Computed values

* Mo substituting for Co at the coincidence interface of Si-terminated CoSi2(111) with Ta-terminated WC-type TaN(0001), one solute atom per 0.86 nm², matched at 7:12 surface cells, rotated by 10.9°, TaN strained by -2.2% and -2.2%: PBEsol (remark: the same calculation in r2SCAN missed its lab check; an idealized interface, with no sites tried inside the TaN; the conductor would break within itself first) change in ideal work of separation per segregant atom, Rice-Wang thermodynamic model, segregant on the CoSi2 fracture surface (negative if embrittling) 0.93 eV
* clean Si(001)-(2×1) surface, band of the antisymmetric Si-C stretch of C bonded to four Si (the higher in wavenumber of 2 such; one mode per cell) at the reacting site after the step Si2H6(g) → Si2H5* + H* (at the two atoms of one dimer (bare Si and bare C)), 2.4 nm² supercell: PBEsol (remark: the product may have lower forms) bond length averaged over the stretching bonds 1.944 Å